Calculated properties

crystal & space group & system & theory & remark & separation of the neighboring boron atoms pulled apart most under tensile loading to 20% strain [angstrom] & separation of the neighboring boron atoms pulled apart most under tensile loading to 22.5% strain [angstrom] & separation of the neighboring boron atoms pulled apart most under tensile loading to 25% strain [angstrom] & separation of the neighboring boron atoms pulled apart most under tensile loading to 27.5% strain [angstrom] & separation of the neighboring boron atoms pulled apart most under tensile loading to 30% strain [angstrom] & separation of the neighboring boron atoms pulled apart most under tensile loading to 32.5% strain [angstrom] \\
\hline
TiB2 & P6/mmm & structure type AlB2, tensile axis ∥ [2-1-10], other σij = 0 & DFT-r2SCAN & past the first instability in r2SCAN & 2.012 & 2.047 & 2.081 & 2.117 & 2.151 & 2.184 \\